DFT results

Calculations on RhNiSi3Ge (P2/m, monoclinic) with r²SCAN (remark: doubtful: the average over energy may be far from the value at the Fermi level itself, and can even change the other way) yield a near-Fermi-level density of states (DOS, window half-width ≈ 0.4 eV) of 0.232 states/eV per atom.
Calculations on NbFe2Co8 (C2/m, monoclinic) with GGA-PBEsol yield a volume per atom of 11.0 A^3/atom.
With HISS, we obtain for V2CO (P6_3/mmc, hexagonal) ([0001]–[1-100] shear strain: +3.6%) a near-Fermi-level density of states (DOS, window half-width ≈ 0.2 eV) of 0.285 states/eV per atom, an elastic strain energy of 3.236 meV/atom and a shear stress σ_s of 3.203 GPa.
With HSE06, we obtain for ZrFe5B2 (Immm) (no spin) (remark: doubtful: it includes the strain energy of another functional's geometry) a total energy with respect to the ferromagnetically initialised solution of 1617 meV per Fe atom.